crystal, space group, case, method, remark, result
Ge1 Ni1 Y1, "Pnma, #62", "after r2SCAN structural relaxation, unit cell with b < a < c", r²SCAN + spin-orbit coupling + Boltzmann transport with a constant mean free path, not checked against measurements, "transverse orbital magnetoresistance ratio averaged over three axes for field times mean free path of 100 T nm 3.1 %; transverse orbital magnetoresistance ratio averaged over three axes for field times mean free path of 1000 T nm 64 %; orbital Δρ/ρ (B ∥ I, three-axis average, Bℓ = 100 T nm) 1.2 %; orbital Δρ/ρ (B ∥ I, three-axis average, Bℓ = 1000 T nm) 19 %"
α-cristobalite SiO2(101) with 4.9 single silanols per nm², -, "reaction O-AlMeCl* + NH3 → O-AlCl(NH2)* + CH4 (co-reactant's ligand exchange; following O-H* + AlMe2Cl → O-AlMeCl* + CH4; the grafted Al is bonded to one O and one OH of the surface), 1.63 nm² cell", rev-vdW-DF2//r²SCAN+rVV10, r2SCAN+rVV10 missed its lab check on barriers; the saddle covers only part of the step, activation energy from the adsorbed state 1.25 eV; transition state energy with respect to the isolated reactants 0.07 eV; backward barrier from the adsorbed products 1.03 eV